We ran HSE06 on r2SCAN geometries on an O atom (bonded to 1 In, 1 Ga and 1 Zn; 2.57 Å from the defect) at interstitial H (charge -1; as a hydroxyl; nearest metals Ga at 2.4 Å, In at 2.6 Å, In at 2.6 Å, Zn at 3.0 Å and Ga at 3.2 Å) in a-InGaZnO4 (cooling rate 270 K/ps) (remark: such values missed their lab check; a learned potential made the glass; it may ionize in a larger cell; metals trap two of the electrons, and in HSE06 such forms are almost never as stable as charge +1; includes a lasting rearrangement of the glass) and found that its ¹⁷O quadrupole coupling constant (C_Q) is 5.12 MHz.